Simulation summary

According to DFT (PBEsol), Sc2GeSe4 (C2/m) (remark: doubtful) has an electron effective mass m* of 0.34 mₑ.
At the PBEsol+D3(BJ) level, GaAl2P2Sb (I-4m2) shows an electron effective mass m* of 0.35 mₑ.
At the HSE12 level, RbLi2Sb (R-3m) shows an electron effective mass m* of 0.24 mₑ.
According to TASK, Cs2LiAlCl6 (Fm-3m) has an electron effective mass m* of 0.62 mₑ.